AM05 run on gallium aluminum indium oxide (Ga2AlInO6) in Cm, No. 8 (remark: doubtful: the reference from which the result counts may be unsound) finished: energy of mixing from GaAlO3 and GaInO3 in the Cm structure = 1.330 meV/atom